We ran r²SCAN+rVV10 on C11H12O4 (space group #9) and found that its formation energy is -0.29 eV/atom.

When MgPb2Ba3O6 (space group #164) is calculated with r²SCAN shifted to the HSE06 gap, the refractive index at long wavelengths is 2.16, the electronic permittivity is 4.65, the refractive index at 589 nm is 2.26, the birefringence at long wavelengths is 0.005, the birefringence at 589 nm is 0.022 and the Abbe number is 14.